Calculated properties

At the PBE level, BaY$_{3}$O$_{5}$ (Cmcm, #63) shows a net magnetic moment μ of 0.00 Bohr magnetons per atom.
At the r2SCAN level, β-MgPd$_{3}$ (Pm-3m, #221) shows a V/N of 15.2 Å³ per atom.
At the a test of r²SCAN+U's magnetic order (no splitting calculated) level, LiCo$_{2}$AlO$_{4}$ (Pmn2$_{1}$, #31) shows an average altermagnetic splitting ⟨ΔE⟩ from HSE06 of 0.000 eV.
At the DD-r²SCANH with spin-orbit coupling level, Rb$_{2}$BiTaO$_{6}$ (Fm-3m, #225) shows a calculated energy band gap of 2.41 eV.
At the r2SCAN level, CuMnF$_{4}$ (C2/m, #12) shows a largest atomic magnetic moment of 4.07 Bohr magnetons, a magnetisation μ$_{0M}$ of 0.64 T and a ferromagnetic stabilization energy relative to the lowest competing magnetic order of 17 meV per magnetic atom.
At the r2SCAN level, La2MgZn2 (P4/mbm) shows a formation enthalpy of -0.26 eV atom⁻¹.
At the r2SCAN level, LiZnBN$_{2}$ (I-4m2, #119) shows a density ρ of 3.08 g/cc, a decomposition energy (negative if stable) of 67 meV/atom and a cohesive energy per atom of 4.48 eV atom⁻¹.
At the r²SCAN+rVV10 level, orthorhombic CsPbBr3 (Pnma) shows a formation enthalpy of -1.46 eV atom⁻¹.
According to r²SCAN+rVV10, PbGeTe3 (R-3) has a formation enthalpy of -0.17 eV atom⁻¹.
According to r²SCAN+U, CsCo2F7 (I4/mcm) has a density ρ of 4.25 g/cc and a decomposition energy (negative if stable) of 17 meV/atom.
At the r2SCAN level, CeMg8Zn (C2/m) shows a largest atomic magnetic moment of 0.74 Bohr magnetons, a magnetisation μ$_{0M}$ of 0.05 T, a spin polarization ratio at the Fermi energy (absolute value) of 21 % and a ferromagnetic stabilization energy relative to the lowest competing magnetic order of 9 meV per magnetic atom.
According to HSE06, tetragonal KMnO2 (I-42d, #122) has a calculated min. direct gap of 2.66 eV.
According to PBE+D3, SbCl$_{5}$ (P6$_{3}$/mmc, #194) has a net magnetic moment μ of 0.00 Bohr magnetons per atom.
At the HSE06 level, CsBaBi (P-62m, #189) shows a calculated energy band gap of 0.68 eV.
According to PBE, Ce2CuAs4 (I-4m2) has a V/N of 21.5 Å³ per atom.
According to r²SCAN+rVV10, Rb$_{2}$AuBi (Cmcm, #63) has a G-modulus of 6 GPa and a Young's modulus of elasticity of 16 GPa.